Simulation summary

We ran r2SCAN on Nb2Re2Fe3 (P6/mmm) and found that its largest atomic moment is 2.58 μB, its magnetisation is 0.00 T, its size of the spin polarisation at Fermi level is 0.0 % and its lead of parallel spins over the best other order is -84 meV per magnetic atom.
When tetragonal BaIr2GeSi (P4/nmm, tetragonal) is calculated with r2SCAN, the shear modulus is 56 GPa and the Young's modulus is 136 GPa.
When cubic Sr2GeTcO6 (Fm-3m, cubic) is calculated with r2SCAN, the density is 6.23 g/cm³, the energy above competing phases is 63 meV/atom and the cohesive energy is 5.49 eV/atom.
We ran r2SCAN+D4 on monoclinic LiAgTe2F10 (C2, monoclinic) and found that its volume is 15.0 Å³ per atom.
We ran r2SCAN on monoclinic NiMnO(AsO4) (C2/c, monoclinic) and found that its density is 4.87 g/cm³, its energy above competing phases is 31 meV/atom and its cohesive energy is 4.66 eV/atom.
We ran r2SCAN+U on Sr3Co2O8 (R-3m) and found that its volume is 13.5 Å³ per atom.
We ran PBEsol+DMFT at 600 K on hexagonal Rb3V2Br9 (P63/mmc, hexagonal) (double counting: following, kelvin: 600) and found that its magnetic ions' share of the states at the poorer edge of that gap is 79 %.
We ran r2SCAN on rhombohedral YCrN2 (R-3m, rhombohedral) and found that its largest atomic moment is 2.42 μB, its magnetisation is 0.00 T and its lead of parallel spins over the best other order is -83 meV per magnetic atom.
When trigonal NaBiF4 (P3, trigonal) is calculated with r2SCAN, the electronic permittivity by r2SCAN is 2.84.
We ran HSE06 on rhombohedral Co2In2Cr7S16 (R3m, rhombohedral) and found that its calculated band gap is 1.50 eV.
When monoclinic CmHf2Ta2C5 (C2/m, monoclinic) is calculated with r2SCAN, the formation energy is -0.74 eV per atom.
When Ni2TiIn (Fm-3m) is calculated with r2SCAN, the bulk modulus is 164 GPa.